Calculated properties

formula  symmetry  system  functional  remark  result
V3W  #225  neutral vacancy on the vanadium sublattice (next to 8 V), 32-atom host supercell  r²SCAN+SOC  -  electronic density of states near the Fermi level (within about 0.4 eV) 1.306 states/eV per atom
NbWMo2Se8  #8  neutral antisite Se on the Mo sublattice (site 2 of 2), 24-atom host supercell  r2SCAN  -  electronic density of states near the Fermi level (within about 0.4 eV) 0.423 states/eV per atom
Hf3V2Se9Te  P3m1  Bi substituting for V (next to 6 Se), 1 in 6  vdW-DF-cx  -  electronic density of states near the Fermi level (within about 0.4 eV) 0.370 states/eV per atom; spin polarization near the Fermi level 62.27 %; total magnetic moment per cell 4.462 μ_B; highest spin magnetic moment among all atomic sites 1.355 μ_B
Np4SO3  #221  -  r2SCAN  doubtful  electronic density of states near the Fermi level (within about 0.4 eV) 0.970 states/eV per atom; spin polarization near the Fermi level 52.78 %; NpS–NpO mixing energy (Fm-3m endmembers as reference) 135.2 meV atom⁻¹
ScHfZr2  #62  Ti on the Zr site (site 2 of 2), on 1 of 16 sublattice sites  HISS  -  electronic density of states near the Fermi level (within about 0.4 eV) 0.583 states/eV per atom
Mo2Al2B7C  P1  middle pair  r²SCAN+SOC  -  electronic density of states near the Fermi level (within about 0.4 eV) 0.249 states/eV per atom
La5Ru2  #2  Au on the Ru site, on 1 of 8 sublattice sites  HSE06  -  electronic density of states near the Fermi level (within about 0.4 eV) 0.783 states/eV per atom
Ba2Sn2Sb3  #2  -  PBEsol  -  electronic density of states near the Fermi level (within about 0.4 eV) 0.369 states/eV per atom
L12 triiron aluminide  -  Pd on the Fe site, 16.7% Pd substitution  r2SCAN  -  electronic density of states near the Fermi level (within about 0.4 eV) 0.533 states/eV per atom; spin polarization near the Fermi level -47.45 %; total magnetic moment per cell 12.53 μ_B; highest spin magnetic moment among all atomic sites 2.693 μ_B
NiAg2Zn5  I4/mmm  neutral Zn vacancy (13-fold site), 32-atom cell  HSE06  -  electronic density of states near the Fermi level (within about 0.4 eV) 0.218 states/eV per atom
YTaSe4  #15  -  PBEsol  -  electronic density of states near the Fermi level (within about 0.4 eV) 0.105 states/eV per atom
Cu2HgSnSTe3  #8  Cd on the Hg site, on 1 of 4 sublattice sites  PBEsol  -  electronic density of states near the Fermi level (within about 0.4 eV) 0.153 states/eV per atom
Ti3VC3  #63  Hf on the Ti site (site 2 of 2), on 1 of 12 sublattice sites  rev-vdW-DF2  -  electronic density of states near the Fermi level (within about 0.4 eV) 0.446 states/eV per atom
Sr2Ca6IrPd  #225  neutral antisite Sr on the Ca sublattice, 40-atom host supercell  PBEsol  -  electronic density of states near the Fermi level (within about 0.4 eV) 0.723 states/eV per atom
hexagonal dichromium nitride  -  As on the N site (site 1 of 2), 11.1% As substitution  M11-L  -  electronic density of states near the Fermi level (within about 0.4 eV) 0.827 states/eV per atom
ScWF6  #225  -  LDA  doubtful: a missing or small moment may come from starting with too little spin, or none  electronic density of states near the Fermi level (within about 0.4 eV) 0.906 states/eV per atom
Co3Al3Si4  Im-3m  -  optB86b-vdW  -  electronic density of states near the Fermi level (within about 0.4 eV) 0.290 states/eV per atom
La2Ir4GeAs3  #115  neutral antisite Ge on the As sublattice (5-fold site), 30-atom host supercell  PBEsol  -  electronic density of states near the Fermi level (within about 0.4 eV) 0.510 states/eV per atom
WRu2Ni  #123  neutral interstitial N, 32-atom host supercell  r2SCAN  -  electronic density of states near the Fermi level (within about 0.4 eV) 0.687 states/eV per atom
Zr5AlSb3  #193  neutral antisite Zr on the Al sublattice, 36-atom host supercell  PBEsol  -  electronic density of states near the Fermi level (within about 0.4 eV) 0.563 states/eV per atom
Mg6PtIn2  #157  Ag on the In site, on 1 of 12 sublattice sites  mBEEF  -  electronic density of states near the Fermi level (within about 0.4 eV) 0.345 states/eV per atom
Zr4BN2  #11  P on the N site, on 1 of 8 sublattice sites  MVS  -  electronic density of states near the Fermi level (within about 0.4 eV) 0.393 states/eV per atom
Ra2YMoO6  #225  neutral interstitial H, 30-atom host supercell  HSE06  -  electronic density of states near the Fermi level (within about 0.4 eV) 0.262 states/eV per atom
Mg2AuAg  #123  neutral interstitial N, 32-atom host supercell  MS-PBEl  -  electronic density of states near the Fermi level (within about 0.4 eV) 0.284 states/eV per atom
PdGaO2  #194  neutral vacancy on the Ga sublattice, 32-atom host supercell  PBEsol  -  electronic density of states near the Fermi level (within about 0.4 eV) 0.501 states/eV per atom
MoCrPt14  #123  neutral vacancy on the Pt sublattice (site 3 of 5), 32-atom host supercell  PBEsol  -  electronic density of states near the Fermi level (within about 0.4 eV) 1.179 states/eV per atom; spin polarization near the Fermi level 13.38 %; highest spin magnetic moment among all atomic sites 2.577 μ_B
TaRu3B  #221  neutral vacancy on the B sublattice, 35-atom host supercell  HSE06  -  electronic density of states near the Fermi level (within about 0.4 eV) 0.253 states/eV per atom
Zr2Ti3NbN6  #6  neutral vacancy on the Zr sublattice (site 2 of 2), 24-atom host supercell  r²SCAN+SOC  -  electronic density of states near the Fermi level (within about 0.4 eV) 0.352 states/eV per atom
pyrochlore Y2V2O7  -  Fe on the vanadium site, on 1 of 8 sublattice sites  HSE06  doubtful: the run may have ended in a false, metastable or unconverged electronic or spin state  electronic density of states near the Fermi level (within about 0.4 eV) 0.094 states/eV per atom; spin polarization near the Fermi level 100 %
YHf5N6  #12  -  r²SCAN+D3(BJ)  -  electronic density of states near the Fermi level (within about 0.4 eV) 0.295 states/eV per atom
HfZr12Zn3  P4/mmm  neutral C interstitial, 32-atom cell  WC  -  electronic density of states near the Fermi level (within about 0.4 eV) 1.023 states/eV per atom
SrY4Se5  R-3m  Lu substituting for Y (site 2 of 2), 25% Lu  vdW-DF  -  electronic density of states near the Fermi level (within about 0.4 eV) 0.410 states/eV per atom